Ti₃Pt₂Si (#123), at the lattice parameters of Ti₃Pt₂Ga by r2SCAN → average nearest-neighbor distance 2.751 Å, average of the 12 shortest interatomic distances from the Si site 2.754 Å
Ca₂HfZrGe₂O₁₀ (#2) by HSE06 → average nearest-neighbor distance 1.882 Å, lattice parameter c 7.474 Å, average distance d_avg from Hf to the 6 nearest atoms 2.079 Å, average distance d_avg from Zr to the 6 nearest atoms 2.092 Å
PbCd3S4 (Cm), on the lattice of PbCd3Se4 by HSE06 → average nearest-neighbor distance 2.621 Å, average S-site bond length (first coordination sphere) 2.689 Å
InAl2P2As (I-4m2), -3.6% uniaxial strain along [110], other dimensions held by r2SCAN → average nearest-neighbor distance 2.395 Å, shortest bond length from Al to its first coordination sphere 2.359 Å, distance from Al to its farthest first-shell neighbor 2.427 Å
SrGa2H6 (R3m), on the lattice of RaGa2H6 by r2SCAN+D3(BJ) → average nearest-neighbor distance 1.762 Å, average of the 18 shortest interatomic distances from the Sr site 3.261 Å
Pt4CuAl3 (P4/mmm), on the lattice of Ni4CuAl3 by r2SCAN → average nearest-neighbor distance 2.450 Å, average of the 8 shortest interatomic distances from the Pt site 2.463 Å
Ag₂HgCl₂Br₂ (#5), +1.12% [001]/[010] shear strain by r2SCAN → average nearest-neighbor distance 2.580 Å, shortest bond length from Br to its first coordination sphere 2.609 Å, distance from Br to its farthest first-shell neighbor 2.745 Å
Ba₂LaTaO₆ (#148), -3% biaxial strain in (0001), no Poisson relaxation by r2SCAN → average nearest-neighbor distance 2.139 Å, shortest bond length from O to its first coordination sphere 1.974 Å, distance from O to its farthest first-shell neighbor 1.974 Å
IrRh₅Ni₃ (#157), at the lattice parameters of Co₅IrNi₃ by r2SCAN → average nearest-neighbor distance 2.460 Å, average of the 12 shortest interatomic distances from the Rh site 2.522 Å
antiferrodistortive SrTiO₃, +3.6% [110]/[001] shear strain by HSE06 → average nearest-neighbor distance 2.092 Å, shortest bond length from Ti to its first coordination sphere 1.949 Å, distance from Ti to its farthest first-shell neighbor 1.951 Å
Co2Zn2Ge (P-3m1), -2.4% uniaxial strain along [11-20], other dimensions held by r2SCAN → average nearest-neighbor distance 2.375 Å, shortest bond length from Co to its first coordination sphere 2.314 Å, distance from Co to its farthest first-shell neighbor 2.591 Å
K₄IClBr₂ (#82), +2.25% biaxial strain in (001), no Poisson relaxation by PBEsol → average nearest-neighbor distance 3.154 Å, shortest bond length from Br to its first coordination sphere 3.200 Å, distance from Br to its farthest first-shell neighbor 3.236 Å